DFT results

When Nb2MoPt [P4/mmm] is calculated with PET-MAD-S 1.6 (machine-learned potential), the G_Hill is 60.80 GPa, the VRH Young's modulus is 164.4 GPa, the C11 is 268.3 GPa, the C12 is 140.3 GPa, the C13 is 145.4 GPa and the C33 is 272.0 GPa.
When SrSnO₃ [R3̄, No. 148] is calculated with PBEsol, the G_Hill is 47.04 GPa, the VRH Young's modulus is 124.6 GPa, the C11 is 212.6 GPa, the C12 is 115.7 GPa and the C13 is 71.02 GPa.
When TaW₄ [I4/m, No. 87] is calculated with EAM (force field), the G_Hill is 135.6 GPa, the VRH Young's modulus is 350.2 GPa, the C11 is 458.3 GPa, the C12 is 185.6 GPa, the C13 is 197.1 GPa and the C33 is 445.9 GPa. When Ta0.2W0.8 (alloy, Im-3m) is measured, the Young's modulus is 321 GPa (polycrystal, powder metallurgy, read from smoothed curve).
When CsCuSe [P63/mmc] is calculated with BEEF-vdW, the G_Hill is 18.52 GPa, the VRH Young's modulus is 45.73 GPa, the C11 is 66.75 GPa, the C12 is 21.31 GPa and the C13 is 10.22 GPa.
We ran PBEsol on NaO₂Cl [C2/c, No. 15] and found that its G_Hill is 11.57 GPa, its VRH Young's modulus is 29.86 GPa, its isotropic Poisson ratio (VRH) is 0.291, its polycrystalline longitudinal elastic wave velocity v_l is 3.949 km/s and its shear sound speed (polycrystalline) is 2.144 km/s.
We ran PET-OMat-S (machine-learned potential) on CuAgAl₂S₃Te [Pm, No. 6] and found that its G_Hill is 17.83 GPa, its VRH Young's modulus is 47.74 GPa, its max. Γ phonon freq. (computed cell) is 499.2 1/cm, its total energy with respect to the P1 configuration with 67% unlike-atom pairs is 61.03 meV/atom, its isotropic Poisson ratio (VRH) is 0.339 and its polycrystalline longitudinal elastic wave velocity v_l is 4.224 km/s.
We ran LDA on LiPS [P2₁/m, No. 11] and found that its G_Hill is 21.27 GPa, its VRH Young's modulus is 54.00 GPa and its isotropic Poisson ratio (VRH) is 0.269.
When Mo4Co4SiGe3 [P-43m] is calculated with PET-OMat-S (machine-learned potential), the G_Hill is 61.37 GPa, the VRH Young's modulus is 164.8 GPa, the C11 is 254.2 GPa, the C12 is 134.6 GPa, the C44 is 62.45 GPa and the isotropic Poisson ratio (VRH) is 0.343.